the hydrolytic splitting of the Ge–Ge bond of the Ge model cluster Ge(GeH3)2(OH)-GeH3 in water with the help of H3PO4 (direct reaction in 1 M etchant without forming an adduct, 3 extra explicit solvent waters) was studied in ωB97M-V/SMD//B3LYP-D4 (remark: this method missed its lab check), where its complexation free energy at 25 °C (reactant complex minus separated reactants) equals 22.8 kJ/mol, its Gibbs energy of the first transition state relative to the separated reactants, Ge-O forms, Ge-Ge breaks and 2 H transfers, 25 °C equals 144.3 kJ/mol, its ΔG(INT) relative to isolated reactants (bond cleaved, new group on central atom, T = 25 °C) equals 143.6 kJ/mol and its ΔG of the product complex vs. separated reactants (25 °C) equals 15.1 kJ/mol.
Within optB88-vdW on rev-vdW-DF2 geometries, an ordered monolayer of the carboxylic acid C19H38O2 (R-COOH → RCOO* + ½ H2, R = octadecyl) on bare CoSi2(111), ending in a Si-Co-Si trilayer (5.47 molecules/nm², 2 per cell) (remark: not checked against measurements; noisy by about 0.05 eV) is found to have a work function of the surface without the monolayer of 5.31 eV.
Fe_Ga-V_Ga in hexagonal gallium nitride (ground-state structure at each charge state q) was studied in DFT-r2SCAN (remark: the spin is unsure; not checked against measurements), where its (+1/0) defect level above the top of the valence band equals 0.15 eV, its pressure coefficient of ε(+1/0) − EV equals -13 meV/GPa and its pressure coefficient of EC − ε(+1/0) equals 49 meV/GPa.
An In atom (neighbours O at 2.07, 2.10, 2.11, 2.13 and 2.24 Å; nearest metal In at 3.07 Å) in amorphous In-Zn oxide (In:Zn = 1:1) (defect-free, quenched sample 6) was studied in HSE06 ΔSCF on r2SCAN geometries (remark: not checked against measurements; a learned potential made the glass), where its In 3d chemical shift in binding energy, referenced to the average of all In sites in the defect-free film equals -0.22 eV.
Cr_Mo in 2H-molybdenum ditelluride (P63/mmc, #194) was studied in DFT-HSE06 (remark: this charge state isn't settled), where its nearest-neighbour Cr–Te distance, charge state 0 equals 2.68 Å, its off-center displacement of Cr (charge state 0) equals 0.03 Å, its nearest-neighbour Cr–Te distance, charge state -1 equals 2.67 Å, its off-center displacement of Cr (charge state -1) equals 0.11 Å, its nearest-neighbour Cr–Te distance, charge state -2 equals 2.67 Å and its off-center displacement of Cr (charge state -2) equals 0.17 Å.
Within r2SCAN+rVV10//rev-vdW-DF2, the reaction CH3CH2CH* → CH3CH2C* + H* on Al-terminated D023-ZrAl3(110) (remark: not checked against measurements) is found to have a ΔE of reaction with adsorbates at infinite separation of 0.49 eV.
Within DFT-r2SCAN, La_Hf-N_O in polar orthorhombic hafnium oxide (Pca21, #29) (ground-state structure at each charge state q) (remark: not checked against measurements) is found to have a relaxation volume (charge state +1, electron reservoir at the VBM) of 15.8 Å³ and a relaxation volume ΔV_rel of the +1 charge state, Fermi energy at the conduction band edge of 17.5 Å³.
Within r2SCAN+rVV10, a surface In atom (bonded to 5 O, and to S of the adsorbate; 1.2 Å below the adsorbate-free surface's top heavy atom) beside intact adsorbed EtSH on pristine bixbyite-type In2O3(111) (surface concentration Γ = 0.56 nm⁻²) (remark: at best metastable, as a reacted form is lower) is found to have a smallest bonded In–O distance of 2.12 Å, a longest In–O bond length of 2.23 Å and a surface–adsorbate In–S bond length of 2.81 Å.
Within PBEsol on HSE06 geometries, Ag on Si's site in 3C-SiC (F-43m) (3C polytype, charge 0, spin 3/2, about Td symmetry, nucleus: Si with 4 C at 1.85 to 1.89 Å, 3.12 Å from the atom with the most spin, mean of 12 alike) is found to have an integrated spin magnetization in the atom's Voronoi volume of 0.018 electrons.
Within ωB97M-V/C-PCM//B3LYP-D4, the etch reaction in which HCl in water breaks the Zn-O bond of Zn(OH)(H2O)2-OZn(OH)(H2O)2 (a cluster mimicking IGZO, ITO or another oxide of In, Ga, Zn or Sn) (3 additional explicit water molecules, 1 M preassociated etchant, incoming ligand binds to the metal first) (remark: this method missed its lab check; the metal has fewer neighbors than in many solids, so may react far more easily than its film; the metal may hold too few waters; ωB97M-V's barriers on metals are below measured ones; forms with a further bridge, which can be much lower, were left out) is found to have a Gibbs energy of activation at 25 °C taken as the largest increase from the reactants or any preceding minimum of 42.4 kJ/mol and a log10 of the per-bond transition state theory rate in s⁻¹ at 25 °C with 1 M preformed etchant complex of 5.4.
Within rev-vdW-DF2, RhO(hfac) adsorbed on Rh(100) (hfac: hexafluoroacetylacetonate) (remark: this method missed its lab check) is found to have a formation energy (reference states: Rh(s), H2O(g), CH4(g), HF(g), H2(g)) of 8.83 eV.
Within DFT (LDA), polar orthorhombic (Pca21) HfO2 with Mg on 3.12% of the cation sites and Ta on 6.25% of the cation sites (stress-free, one quasi-random Hf29Ta2MgO64 cell) (remark: not checked against measurements) is found to have a unit-cell dimension a of 5.174 Å, a b-axis lattice parameter of 4.964 Å and a lattice parameter c of 4.989 Å.